First-principles data

hydroxylated (111) surface of bixbyite-type In2O3, bearing 3.4 bridging OH groups per square nanometre, reaction OH* + MeOH → OMe* + H2O (surface group's replacement), 1.78 nm² surface cell
functional: r2SCAN+rVV10
zero-point correction to the activation barrier (from the adsorbed state): -0.01 eV
zero-point correction to the transition-state energy (relative to the separated reactants): 0.06 eV
zero-point correction to the adsorption energy before reaction: 0.07 eV
zero-point correction to the reaction energy (from the separated reactants to the separated products): -0.06 eV

Cl-covered Ti(0001) (3.4 Cl atoms per nm² on the terrace), etch step *TiCl3 + *Cl → TiCl4(g) (the Ti is an adatom, and takes Cl from the terrace), 1.19 nm² surface cell
functional: r2SCAN+rVV10
remark: r2SCAN+rVV10's magnetism here may be an artefact; the saddle covers only part of the step
zero-point correction to the activation barrier: 0.00 eV

hydroxylated α-Al2O3(0001) with 15.3 bridging OH per nm², reaction O-H* + (O)2SiH2* → (O)3SiH* + H2 (later ligand exchange; following O-H* + SiH2Cl2 → O-SiH2Cl* + HCl and then O-H* + O-SiH2Cl* → (O)2SiH2* + HCl; the grafted Si is bonded to two O of the surface), 1.37 nm² supercell
functional: r2SCAN+rVV10
zero-point correction to the activation barrier: -0.13 eV
zero-point correction to the reaction energy (to the separated products): -0.25 eV

β-Si3N4(0001) terminated with 6.0 NH2 and 6.0 NH groups per nm², reaction N-H* + Ta(NtBu)(NMe2)3 → N-Ta(NtBu)(NMe2)2* + HNMe2 (first ligand exchange), 1.50 nm² supercell
functional: r2SCAN+rVV10
zero-point correction to the activation barrier (from the adsorbed state): -0.12 eV
zero-point correction to the transition-state energy (relative to the separated reactants): -0.11 eV
zero-point correction to the adsorption energy before reaction: 0.01 eV
zero-point correction to the reaction energy (from the separated reactants to the separated products): 0.03 eV

clean (110) surface of GaSb, etch step (*F)2GaF2 → the surface without it + GaF3(g) (GaF3 leaving; once the site has reacted with 3 F2), 1.58 nm² surface cell
functional: r2SCAN+rVV10
remark: other bonds change too; the saddle covers only part of the step
zero-point correction to the activation barrier: -0.01 eV

(100)-oriented Si0.5Ge0.5 with every surface dimer passivated as Si–OH and Ge–H, on alternate sides of the dimer row, etch step (*GeH)(*Si)2Si(OH) + HCl(g) → (*GeH)(*Si)2SiCl + H2O(g) (HCl replacing OH), reacting Si initially bonded to O (1.66 Å), Si (2.35 Å), Si (2.36 Å) and Ge (2.47 Å), breaking the 1.66 Å bond, cell area 1.22 nm²
functional: r2SCAN+rVV10
remark: one random arrangement of the alloy
zero-point correction to the activation barrier (from the adsorbed state): 0.08 eV
zero-point correction to the transition-state energy (relative to the separated reactants): 0.14 eV
zero-point correction to the adsorption energy before reaction: 0.06 eV
zero-point correction to the reaction energy (from the separated reactants to the separated products): 0.06 eV

HfO2(001) (monoclinic phase, bare surface), etch step *HfF2 + HF(g) → *HfF2-F + H (on 1 O), where F is shared with Hf (HF splitting its H-F bond; once the site has reacted with 2 HF), 1.06 nm² surface cell
functional: r2SCAN+rVV10
remark: the saddle covers only a later part of the step; the saddle may be that of another motion; the surface is metastable, as it has a lower form
zero-point correction to the activation barrier (from the adsorbed state): 0.03 eV
zero-point correction to the transition-state energy (relative to the separated reactants): 0.09 eV

dimerized Ge(100)-(2×1) with one terminal Ge-H bond per dimer atom, etch step (*Ge)2(*GeH)Ge• + COF2(g) → (*Ge)2(*GeH)GeF + COF(g) (the dangling bond taking F from COF2), 1.28 nm² surface cell
functional: r2SCAN+rVV10
zero-point correction to the activation barrier (from the adsorbed state): -0.08 eV
zero-point correction to the transition-state energy (relative to the separated reactants): -0.07 eV
zero-point correction to the adsorption energy before reaction: 0.01 eV
zero-point correction to the reaction energy (from the separated reactants to the separated products): -0.10 eV

otherwise clean (2×1)-Si(001) with a lone P atom right below the active site, reaction SiH2Cl* → SiH2* + Cl* (decomposition of an adsorbed fragment; the group's Cl moves to a surface Si atom that is three or more bonds from its site, and its Si atom bonds to a surface Si atom that is two bonds from its site) at the two atoms of one dimer (Si-SiH2Cl and Si-Cl), 2.36 nm² surface cell
functional: r2SCAN+rVV10
remark: the reference surface relaxed to a lower form
zero-point correction to the activation barrier (from the start of the path): -0.01 eV

Si(110) with a monolayer of H (one on each outermost Si atom), etch step H2O2(g) → H2O (near the surface, with no covalent bond to it) + O (on the site's own Si and its neighbour Si), with the surface's Si-Si parted (the first reaction of H2O2 near the Si-Si back bond of (*Si)(*SiH)2SiF), 1.25 nm² surface cell
functional: r2SCAN+rVV10
remark: a structure isn't fully relaxed
zero-point correction to the activation barrier (from the adsorbed state): -0.05 eV
zero-point correction to the transition-state energy (relative to the separated reactants): 0.00 eV

amorphous InGaZnO4 with 6.9 OH per nm², reaction O-H* + In(NMe2)3 → O-In(NMe2)2* + HNMe2 (first ligand exchange), 1.16 nm² cell
functional: r2SCAN+rVV10
remark: one patch of a glass that a learned potential made
zero-point correction to the activation barrier (from the adsorbed state): -0.08 eV
zero-point correction to the transition-state energy (relative to the separated reactants): -0.01 eV
zero-point correction to the adsorption energy before reaction: 0.06 eV
zero-point correction to the reaction energy (from the separated reactants to the separated products): 0.02 eV

OH-terminated α-cristobalite SiO2(101), 4.9 single SiOH/nm², reaction O-Si(OEt)3* → O-SiH(OEt)2* + MeCH=O (β-hydride elimination; following O-H* + Si(OEt)4 → O-Si(OEt)3* + EtOH; the grafted Si is bonded to one O of the surface), 1.63 nm² surface cell
functional: r2SCAN+rVV10
zero-point correction to the activation barrier: -0.16 eV
zero-point correction to the reaction energy (to the separated products): -0.20 eV

clean (10-10) facet of wurtzite-phase ZnO, reaction ZrCp(NMe2)3 → Zr(C5H5)(NMe2)2* + NMe2* (dissociative adsorption), 1.34 nm² surface cell
functional: r2SCAN+rVV10
remark: crowded by its periodic images; the saddle covers only a later part of the step
zero-point correction to the activation barrier (from the adsorbed state): -0.05 eV
zero-point correction to the transition-state energy (relative to the separated reactants): 0.00 eV

amorphous Ta2O5 with 4.7 OH per nm², reaction O-H* + O-Zr(NMe2)3* → (O)2Zr(NMe2)2* + HNMe2 (later ligand exchange; following O-H* + Zr(NMe2)4 → O-Zr(NMe2)3* + HNMe2; the grafted Zr is bonded to two O and one OH of the surface), 1.27 nm² cell
functional: r2SCAN+rVV10
remark: one patch of a glass that a learned potential made; the proton has already passed before the step; the saddle may be that of another motion; the starting fragment isn't quite the equation's
zero-point correction to the activation barrier (from the start of the path): -0.06 eV

HfF4(100), ligand transfer F* + WCl6 → Cl* + WFCl5, which hands Cl to a top Hf atom (originally bonded to 6 F), 1.52 nm² cell
functional: r2SCAN+rVV10
zero-point correction to the activation barrier (from the adsorbed state): 0.00 eV
zero-point correction to the transition-state energy (relative to the separated reactants): 0.03 eV
zero-point correction to the adsorption energy before reaction: 0.03 eV
zero-point correction to the reaction energy (from the separated reactants to the separated products): 0.00 eV

AlN(10-10), with one NH2 on each top Al and one H on each top N, reaction N-AlMe(OiPr)* + N2H4 → N-Al(OiPr)(NHNH2)* + CH4 (co-reactant's ligand exchange; following N-H* + AlMe2(OiPr) → N-AlMe(OiPr)* + CH4; the grafted Al is bonded to one N and one NH2 of the surface), 0.93 nm² cell
functional: r2SCAN+rVV10
zero-point correction to the activation barrier (from the adsorbed state): -0.13 eV
zero-point correction to the transition-state energy (relative to the separated reactants): -0.08 eV
zero-point correction to the adsorption energy before reaction: 0.05 eV
zero-point correction to the reaction energy (from the separated reactants to the separated products): -0.02 eV

clean strained Si(001)-(2×1), ε_∥ = +1.5%, reaction Sn (adatom) + Si (top layer) → Sn (top layer) + Si (adatom) (an adatom's exchange into the top layer), 2.44 nm² surface cell
functional: r2SCAN+rVV10
remark: its electronic state is in doubt
zero-point correction to the activation barrier: -0.01 eV

bare Al(111), reaction Ta(NMe2)5 → Ta(NMe2)4* + NMe2* (dissociative adsorption), 1.10 nm² cell
functional: r2SCAN+rVV10
remark: the saddle may be that of another motion
zero-point correction to the activation barrier (from the adsorbed state): -0.03 eV
zero-point correction to the transition-state energy (relative to the separated reactants): -0.03 eV

otherwise H-passivated C(110) diamond surface, reaction H(g) + SiH2Cl* → SiH2* + HCl(g) (abstraction by a radical) at a surface C atom, adjacent C-H group, surface supercell of 1.07 nm²
functional: r2SCAN+rVV10
zero-point correction to the activation barrier (from the adsorbed state): 0.00 eV
zero-point correction to the transition-state energy (relative to the separated reactants): 0.03 eV
zero-point correction to the adsorption energy before reaction: 0.03 eV
zero-point correction to the reaction energy (from the separated reactants to the separated products): 0.09 eV

TiN(111), with a full layer of NH in the places of the next N, reaction N-H* + WF6 → N-WF5* + HF (first ligand exchange), 0.93 nm² surface cell
functional: r2SCAN+rVV10
zero-point correction to the activation barrier (from the adsorbed state): 0.00 eV
zero-point correction to the transition-state energy (relative to the separated reactants): -0.03 eV
zero-point correction to the adsorption energy before reaction: -0.03 eV
zero-point correction to the reaction energy (from the separated reactants to the separated products): -0.11 eV

otherwise bare InP(110), reaction CH3* + H* → CH4(g) (recombinative desorption) at two bonded surface atoms (In-CH3 and P-H), 1.47 nm² surface cell
functional: r2SCAN+rVV10
zero-point correction to the activation barrier: -0.09 eV
zero-point correction to the reaction energy (to the separated products): 0.03 eV

CuCl(110), ligand transfer Cl* + Hdmae → dmae* + HCl (dmae = 2-dimethylaminoethoxide), which hands dmae to a top Cu atom (originally bonded to 3 Cl), 1.60 nm² surface cell
functional: r2SCAN+rVV10
remark: other bonds change too; the saddle may be that of another motion; the whole slab distorted, so it may not be the real surface
zero-point correction to the activation barrier (from the adsorbed state): -0.12 eV

InN(0001) surface with spectator H adatoms away from the reaction site, reaction OH* + H* → O* + H2(g) (elimination from an adsorbed fragment; the group's H leaves with the other site's H) at two neighbouring top atoms (In-OH and In-H), H on 3 of every 4 surface atoms, 1.30 nm² slab cell
functional: r2SCAN+rVV10
remark: the surface rearranged as it relaxed
zero-point correction to the activation barrier: -0.09 eV
zero-point correction to the reaction energy (to the separated products): -0.18 eV

fluorinated rutile SnO2(110), with 4.7 terminal F and 4.7 bridging F per nm², etch step *SnF + *O + HF(g) + H2O(g) → *SnF-F + *O-H + H2O(g), where F is shared with Sn and Sn (HF splitting its H-F bond over SnF and O, with H2O as the proton's relay), 1.29 nm² cell
functional: r2SCAN+rVV10
remark: sensitive to the slab's thickness; the saddle covers only a later part of the step
zero-point correction to the activation barrier (from the start of the path): 0.02 eV
zero-point correction to the transition-state energy (relative to the separated reactants): 0.22 eV